First-principles data

At the r2SCAN level, Be2CrNi4V (space group #123) shows a formation energy from the elements of -0.28 eV atom⁻¹.

At the r2SCAN+rVV10 level, VO(OH) (space group P21/c) shows an atomic volume of 8.1 Å^3/atom.